DFT-PBE gives ordered Sn0.2Si0.8C (space group I-4m2, #119) (+3.6% shear strain between [100] and [001]) an average nearest-neighbor distance ⟨dNN⟩ of 1.920 Å, a shortest Sn–X distance (X in the first shell) of 2.118 Å and a first-shell Sn bond distance (max.) of 2.155 Å.

DFT-PBE gives ZrVN2 (space group P-6m2, #187) (on the lattice of ZrTiN2) an average nearest-neighbor distance ⟨dNN⟩ of 2.189 Å and a mean bond length between the V site and its 6 nearest neighbours of 2.160 Å.

PBE+D3(BJ) gives ordered Ta1.5Nb1.5Br8 (space group Cm, #8) (+1% biaxial strain in the (001) plane, other dimensions held) an average nearest-neighbor distance ⟨dNN⟩ of 2.622 Å, a shortest Nb–X distance (X in the first shell) of 2.569 Å and a first-shell Nb bond distance (max.) of 2.869 Å.

DFT-PBEsol predicts that magnesium oxide (MgO) (+3% biaxial strain in the (111) plane, other dimensions held) has an average nearest-neighbor distance ⟨dNN⟩ of 2.147 Å, a shortest Mg–X distance (X in the first shell) of 2.147 Å and a first-shell Mg bond distance (max.) of 2.147 Å.

DFT-PBEsol gives ordered Hf0.5Ti0.5N (space group P3m1, #156) (+1% uniaxial strain along [1-100], other dimensions held) an average nearest-neighbor distance ⟨dNN⟩ of 2.170 Å, a shortest N–X distance (X in the first shell) of 2.127 Å and a first-shell N bond distance (max.) of 2.246 Å.

DFT-PBE gives YScGaN3 (space group P3m1, #156) (on the lattice of YScAlN3) an average nearest-neighbor distance ⟨dNN⟩ of 2.235 Å and a mean bond length between the Ga site and its 6 nearest neighbours of 2.195 Å.

DFT-PBE gives Al5PAs2Sb2 (space group Cm) (+2.4% uniaxial strain along [001], other dimensions held) an average nearest-neighbor distance ⟨dNN⟩ of 2.509 Å, a shortest Sb–X distance (X in the first shell) of 2.655 Å and a first-shell Sb bond distance (max.) of 2.723 Å.

DFT-PBE gives In3As2Sb (space group I-4m2, #119) an average nearest-neighbor distance ⟨dNN⟩ of 2.717 Å, a unit cell dimension a of 4.475 Å, a c-axis lattice parameter of 18.91 Å and a mean bond length between the In site and its 4 nearest neighbours of 2.738 Å.

DFT-PBE predicts that a 2D sheet of ScVTe10 (+1.6% biaxial strain in its plane) has an average nearest-neighbor distance ⟨dNN⟩ of 2.860 Å, a height difference Δz between the highest and lowest atoms of 5.394 Å, a shortest V–X distance (X in the first shell) of 2.849 Å and a first-shell V bond distance (max.) of 2.866 Å.

DFT-PBEsol predicts that Zr4CN3 (space group Pmmm) (on the lattice of Ti4CN3) has an average nearest-neighbor distance ⟨dNN⟩ of 2.108 Å and a mean bond length between the Zr site and its 6 nearest neighbours of 2.113 Å.

DFT-PBEsol predicts that Pb2AlNbO6 (space group P4/mmm) (on the lattice of Pb2SbNbO6) has an average nearest-neighbor distance ⟨dNN⟩ of 2.183 Å and a mean bond length between the Al site and its 6 nearest neighbours of 2.068 Å.

rev-vdW-DF2 predicts that B2NAs (space group P3m1) (on the lattice of B2NP) has an average nearest-neighbor distance ⟨dNN⟩ of 1.815 Å and an average first-shell bond length around the As site of 2.060 Å.

DFT-PBE predicts that ZrMo2N3 (space group C2/m, #12) (on the lattice of ZrNb2N3) has an average nearest-neighbor distance ⟨dNN⟩ of 2.171 Å and a mean bond length between the Mo site and its 6 nearest neighbours of 2.238 Å.

DFT-r2SCAN gives a sheet of CdTeMoO6 (+1.5% uniaxial strain in its plane, at right angles to a shortest lattice vector) an average nearest-neighbor distance ⟨dNN⟩ of 1.863 Å, a height difference Δz between the highest and lowest atoms of 7.841 Å, a shortest O–X distance (X in the first shell) of 1.709 Å, a first-shell O bond distance (max.) of 1.887 Å and an in-plane transverse strain of -1.314 %.

DFT-PBEsol gives Al4AsSb3 (space group I-42m) (+2.4% biaxial strain in the (001) plane, other dimensions held) an average nearest-neighbor distance ⟨dNN⟩ of 2.596 Å, a shortest Al–X distance (X in the first shell) of 2.531 Å and a first-shell Al bond distance (max.) of 2.724 Å.

DFT-PBE predicts that YHF (space group F-43m, #216) (on the lattice of ScHF) has an average nearest-neighbor distance ⟨dNN⟩ of 2.206 Å and a mean bond length between the Y site and its 8 nearest neighbours of 2.206 Å.

DFT-PBEsol predicts that Zr2VRu3Si3 (space group Amm2) (+4.5% uniaxial strain along [001], other dimensions held) has an average nearest-neighbor distance ⟨dNN⟩ of 2.550 Å, a shortest Si–X distance (X in the first shell) of 2.392 Å and a first-shell Si bond distance (max.) of 2.801 Å.

DFT-r2SCAN predicts that Hg6S2Se3Te (space group P3m1, #156) (+2% biaxial strain in the (0001) plane, other dimensions held) has an average nearest-neighbor distance ⟨dNN⟩ of 2.670 Å, a shortest Te–X distance (X in the first shell) of 2.810 Å and a first-shell Te bond distance (max.) of 2.880 Å.

PBE+D3(BJ) predicts that AlBNAs (space group P-6m2, #187) (on the lattice of AlBNP) has an average nearest-neighbor distance ⟨dNN⟩ of 1.826 Å and a mean bond length between the As site and its 3 nearest neighbours of 1.826 Å.

rev-vdW-DF2 gives ordered Sn0.2Ge0.8S0.2Te0.8 (space group R3m, #160) (+1.5% biaxial strain in the (11-20) plane, other dimensions held) an average nearest-neighbor distance ⟨dNN⟩ of 2.834 Å, a shortest S–X distance (X in the first shell) of 2.754 Å and a first-shell S bond distance (max.) of 3.143 Å.

DFT-r2SCAN predicts that ZrSi3O8 (space group Fmm2) (+3% biaxial strain in the (100) plane, other dimensions held) has an average nearest-neighbor distance ⟨dNN⟩ of 1.666 Å, a shortest Si–X distance (X in the first shell) of 1.631 Å and a first-shell Si bond distance (max.) of 1.648 Å.

DFT-PBE gives GaAlS3 (space group C2/m, #12) (on the lattice of GaAlSe3) an average nearest-neighbor distance ⟨dNN⟩ of 2.424 Å and an average first-shell bond length around the S site of 2.509 Å.

rev-vdW-DF2 predicts that SnCd3Se3Te (space group Pm) (on the lattice of SnGe3Se3Te) has an average nearest-neighbor distance ⟨dNN⟩ of 2.757 Å and a mean bond length between the Cd site and its 3 nearest neighbours of 2.752 Å.

DFT-PBE gives a 2D sheet of indium oxychloride (InOCl) (-1.2% biaxial strain in its plane) an average nearest-neighbor distance ⟨dNN⟩ of 2.286 Å, a height difference Δz between the highest and lowest atoms of 5.737 Å, a shortest O–X distance (X in the first shell) of 2.155 Å and a first-shell O bond distance (max.) of 2.256 Å.

DFT-PBEsol predicts that PbTiO3 (space group R3m) (on the lattice of BaTiO3) has an average nearest-neighbor distance ⟨dNN⟩ of 1.986 Å and a mean bond length between the Pb site and its 12 nearest neighbours of 2.850 Å.

DFT-PBE predicts that LaYAl2O6 (space group R32, #155) (+5.4% shear strain between [1-100] and [0001]) has an average nearest-neighbor distance ⟨dNN⟩ of 1.997 Å, a shortest La–X distance (X in the first shell) of 2.411 Å and a first-shell La bond distance (max.) of 2.494 Å.

DFT (LDA) predicts that MnHg2Te3 (space group Cm, #8) (+1.5% shear strain between [010] and [001]) has an average nearest-neighbor distance ⟨dNN⟩ of 2.690 Å, a shortest Mn–X distance (X in the first shell) of 2.610 Å and a first-shell Mn bond distance (max.) of 2.665 Å.

DFT-PBE predicts that La3InN (space group Pm-3m) (on the lattice of Lu3InN) has an average nearest-neighbor distance ⟨dNN⟩ of 2.540 Å and a mean bond length between the La site and its 2 nearest neighbours of 2.346 Å.

DFT-r2SCAN gives NaAsF4 (space group R-3m) (on the lattice of NaSbF4) an average nearest-neighbor distance ⟨dNN⟩ of 2.197 Å and a mean bond length between the As site and its 8 nearest neighbours of 2.256 Å.

DFT-PBEsol gives LaBi2O4Cl (space group P4/mmm, #123) (+0.75% shear strain between [110] and [001]) an average nearest-neighbor distance ⟨dNN⟩ of 2.409 Å, a shortest La–X distance (X in the first shell) of 2.474 Å and a first-shell La bond distance (max.) of 2.477 Å.

PBE+D3(BJ) gives vanadium diselenide (VSe2) (space group R3m, #160) (on the lattice of NbSe2) an average nearest-neighbor distance ⟨dNN⟩ of 2.520 Å and a mean bond length between the V site and its 6 nearest neighbours of 2.521 Å.

DFT-PBE gives a 2D sheet of molybdenum trioxide (MoO3) (+1% uniaxial strain in its plane, at right angles to a shortest lattice vector, other dimensions held) an average nearest-neighbor distance ⟨dNN⟩ of 1.766 Å, a height difference Δz between the highest and lowest atoms of 6.354 Å, a shortest Mo–X distance (X in the first shell) of 1.680 Å and a first-shell Mo bond distance (max.) of 2.235 Å.